* UGdEu2O6 (No. 225): r²SCAN+U electron DOS effective mass 0.27 m_e, conduction band effective density of states N_c at 300 K 3.5e+18 per cm³, separation between the lowest conduction band and the next one of the same spin 0.53 eV, absolute energy difference between the majority- and minority-spin conduction band edges 0.67 eV, splitting between the top valence band and the next same-spin band 0.00 eV, depth of the opposite-spin valence-band top below the VBM 2.47 eV
* Al2Pd3NiZr2 (No. 156): DFT-r2SCAN R at λ = 450 nm 50 %, R at λ = 550 nm 46 %, R at λ = 633 nm 40 %, R at λ = 650 nm 38 %